r²SCAN gives Ni₄Ca₂PAs₃ [P-4m2] a lattice parameter a of 4.077 Å and a c of 9.467 Å.
HSE06 predicts that the (100) surface of AgSbSe3 [C2/m] (13.6 Å film) has a work function Φ of 5.43 eV.
r²SCAN gives In substituting for Mg in MgZr3Ti2 [P4/mmm] (1 in 4) a density of states N(E) averaged over approximately EF ± 0.4 eV of 1.060 states/eV per atom.
PBEsol gives Sn₄CoFe [I422] an atomic volume of 17.9 A^3/atom.
r²SCAN predicts that the (100) surface of Zr2VSi2 [P4/mbm] (13.3 Å film) has a work function Φ of 3.63 eV.
PBEsol predicts that neutral v_Fe in Al₃PtFe₂ [P4/mmm] (24-atom cell, from the pure elements) has a defect formation enthalpy ΔHf of 0.98 eV.
r²SCAN gives neutral Sr_Bi in Bi₂PtSr₆ [P-62m] (27-atom cell, from the pure elements) a defect formation enthalpy ΔHf of 4.02 eV.
PBEsol gives the (100) surface of WCo2Ni [I4/mmm] (3.6 Å film) a work function Φ of 4.99 eV.
TASK predicts that AgPdSr₂ (010) [P2₁/m] (6.9 Å film) has a work function Φ of 2.23 eV.
r2SCAN+rVV10 predicts that P_Bi in GeBi₂Te₄ [R-3m] (1 in 8) has a substitution energy of 1.25 eV.
HSE06 predicts that Al₄InPAs₄ (010) [Cm] (4.0 Å film) has an ionization potential (IP) of 6.09 eV.
HSE06 gives BiSc₅Te₄ [Immm] a density of states N(E) averaged over approximately EF ± 0.4 eV of 0.563 states/eV per atom.